DFT results

Calculations on nitrogen on the silicon sublattice at the Si-core Lomer dislocation in cubic silicon carbide in F-43m (Burgers vector 1/2⟨110⟩, line along ⟨110⟩, glide plane (001), core structure: 5/7 ring, one defect per 12.3 Å of line) with r²SCAN (remark: this method missed its lab check in Si; the crystal between the cell's cores is strongly sheared) yield a defect–dislocation interaction energy at defect charge q = +1, with attraction counted as positive of 3.05 eV and a defect–dislocation interaction energy at defect charge q = 0, with attraction counted as positive of 2.82 eV.
With HSE06 on r2SCAN geometries, we obtain for interstitial Zr at the Lomer edge dislocation in Si in Fd-3m (Burgers vector 1/2⟨110⟩, line along ⟨110⟩, glide plane (001), core structure: 5/7 ring, one defect per 15.4 Å of line) (remark: the same calculation in r2SCAN missed its lab check; may be much too strong, as the cell's other dislocations add to the shear; the crystal between the cell's cores is strongly sheared) an Eb to the dislocation (Eb > 0 attractive), EF − E_VBM = 0.23 eV of 1.50 eV and an Eb to the dislocation (Eb > 0 attractive), EF − E_VBM = 0.93 eV of 2.10 eV.
With dielectric-dependent r2SCAN hybrid on r2SCAN geometries, we obtain for Ge_As substitutional defect in the As core of a 60° full dislocation in cubic gallium arsenide in F-43m (Burgers vector 1/2⟨110⟩, line along ⟨110⟩, glide plane (111), core structure: glide set, with a 5/7 ring and a single period, one defect per 16.0 Å of line) (remark: the same calculation in r2SCAN missed its lab check in Si; includes the potential of a charged line, which depends on the cell) a dislocation binding energy with the Fermi level at the middle of the band gap, positive if attractive, defect charge -1 in the bulk and +1 at the dislocation core of 0.68 eV.